{"formula": "lithium dihydrogen arsenate", "sg": "#33", "xc": "r2SCAN", "hole mass (along c) [m_e]": 8.6, "hole mass (along a) [m_e]": 26, "hole mass (along b) [m_e]": 39}
{"formula": "Cs2(AsF6)Cl", "sg": "#166", "xc": "r2SCAN", "hole mass (in the ab plane) [m_e]": 28}
{"formula": "La2MgSnO6", "sg": "#14", "xc": "r2SCAN", "hole mass (along b) [m_e]": 1.5, "hole mass (at 27° from the normal to the bc plane) [m_e]": 1.8, "hole mass (at 8° from [10−1]) [m_e]": 2.7}
{"formula": "Ni2O(SO4)", "sg": "C2/m", "xc": "r2SCAN+U", "hole mass (along a) [m_e]": 1.1, "hole mass (along b) [m_e]": 3.0}
{"formula": "Al2TeSCl2", "sg": "#8", "xc": "r2SCAN+rVV10", "hole mass (along b) [m_e]": 0.19, "hole mass (at 2° from c) [m_e]": 4.5}
{"formula": "BaGe2P2", "sg": "#105", "xc": "r2SCAN", "hole mass (in the ab plane) [m_e]": 0.38, "hole mass (along c) [m_e]": 0.39}
{"formula": "C17H11IN6", "sg": "#9", "xc": "r2SCAN+rVV10", "hole mass (along [101]) [m_e]": 2.0}
{"formula": "ordered Ge0.4375Si0.5625", "sg": "#1", "xc": "r2SCAN", "hole mass (along b) [m_e]": 0.20, "hole mass (at 2° from a) [m_e]": 0.29, "hole mass (at 2° from the normal to the ab plane) [m_e]": 0.42}
{"formula": "K3ErBi2Te6", "sg": "#12", "xc": "r2SCAN+rVV10", "hole mass (along a) [m_e]": 0.63, "hole mass (along b) [m_e]": 0.65, "hole mass (normal to the ab plane) [m_e]": 13}
{"formula": "LiCuO", "sg": "#139", "xc": "r2SCAN", "hole mass (in the ab plane) [m_e]": 3.2, "hole mass (along c) [m_e]": 3.6}
{"formula": "AgMg2F5", "sg": "#63", "xc": "r2SCAN", "hole mass (along a) [m_e]": 1.8, "hole mass (along c) [m_e]": 8.0}
{"formula": "(ClO2)BF4", "sg": "#9", "xc": "r2SCAN+rVV10", "hole mass (at 12° from a) [m_e]": 23, "hole mass (along b) [m_e]": 32}
{"formula": "Ba2Ge5Si3O18", "sg": "#174", "xc": "r2SCAN", "hole mass (in the ab plane) [m_e]": 7.2, "hole mass (along c) [m_e]": 1.9}
{"formula": "α-pearl ash", "xc": "r2SCAN", "hole mass (in the ab plane) [m_e]": 2.6, "hole mass (along c) [m_e]": 27}
{"formula": "SrPtF6", "sg": "#148", "xc": "r2SCAN", "hole mass (in the ab plane) [m_e]": 10, "hole mass (along c) [m_e]": 7.8}
{"formula": "RbCeSe4", "sg": "P4/nbm", "xc": "r2SCAN+rVV10", "hole mass (in the ab plane) [m_e]": 3.5}